1. Ba$_{5}$Sn$_{4}$ in C2/m, #12: DFT (r2SCAN) N(E$_{F}$) 0.19 per eV per atom
2. CH$_{4}$LaNaO$_{7}$P$_{2}$ in P2$_{1}$/c, #14: r²SCAN+rVV10 energy offset between the first and second valence bands 0.00 eV
3. MgMoF6 in C2/m: r²SCAN+U+rVV10 m$_{h}$* along a 4.9 m₀
4. La$_{8}$Au$_{2}$In in C2/m, #12: DFT (r2SCAN) average Bader volume of La 29.8 Å3, average Bader volume of Au 35.9 Å3, average Bader volume of In 43.1 Å3
5. Ba$_{4}$PdAu in P4/mmm, #123: DFT (r2SCAN) unscreened free-carrier plasma energy ħω_p 2.68 eV, lowest bulk plasmon energy 8.08 eV, Q$_{LSP}$ (−ε′/ε″) at 633 nm 1.1, solar absorptance of an opaque sample 45 %, light transmittance τ$_{v}$ of a 10 nm layer 73 %, spectral extent of optical hyperbolicity 0.00 eV
6. Ag$_{2}$W$_{2}$O$_{7}$ in P$\bar{1}$, #2: hybrid DFT (HSE06) computed band-gap energy 2.9 eV
7. ZnSnAs$_{2}$ in R3m, #160: r²SCAN+rVV10 n(Zn 3d) per atom summed over filled states 10, occupied Zn 3d band center relative to the Fermi level -7.15 eV, n(Sn 5s) per atom summed over filled states 1.3, occupied Sn 5s band center relative to the Fermi level -8.46 eV, n(Sn 5p) per atom summed over filled states 2.2, n(As 4s) per atom summed over filled states 1.7
8. V$_{2}$FeGe in Ama2, #40: DFT (r2SCAN) largest on-site spin moment (sphere-integrated) 2.11 μB, energy of the lowest competing magnetic order relative to the lowest altermagnetic order -146 meV per magnetic atom
9. Y$_{2}$RuPdAl$_{4}$ in Amm2, #38: DFT (r2SCAN) d$_{NN}$(Pd–Al) 2.56 Å, d$_{NN}$(Ru–Al) 2.56 Å, d$_{NN}$(Y–Ru) 2.81 Å, d$_{NN}$(Y–Pd) 2.86 Å
10. Ra2ScPaO6 in Fm-3m: r²SCAN shifted to the HSE06 gap n(0) 1.99, high-frequency dielectric constant ε$_{∞}$ 3.96, 589 nm refractive index 2.02, Abbe number 45, absorption threshold for vertical transitions at α = 1 μm⁻¹ 5.94 eV, computed excess of the optical onset over the energy gap 0.60 eV
11. Co8Pt3 in C2/m: r²SCAN with spin–orbit coupling magnetocrystalline anisotropy energy per unit volume 1.67 MJ/m³, magnetic anisotropy ΔE 0.18 meV per magnetic atom, anisotropy field B$_{a}$ 3.0 T, magnetic hardness parameter κ 1.02, upper limit of the energy product 402 kJ/m³, total spin magnetisation (μ₀M_spin) 1.42 T
12. GaO in Imm2, #44: DFT (r2SCAN) elastic stiffness C44 38.5 GPa, elastic stiffness C55 62.9 GPa, elastic stiffness C66 29.0 GPa
13. Ti$_{2}$Sb in P4/nmm, #129: DFT (r2SCAN) average volume per atom 19 Å^3/atom
14. sodium cerium chloride (Na2CeCl5) in Cmcm: r²SCAN+U cerium site moment 0.99 μB
15. Cs$_{2}$Sc$_{2}$ZrS$_{6}$ in C2/m, #12: hybrid DFT (HSE06) computed band-gap energy 2.5 eV
16. Ce$_{3}$ZnS$_{6}$ in Cmc2$_{1}$, #36: DFT (r2SCAN) enthalpy of formation -2.0 eV atom⁻¹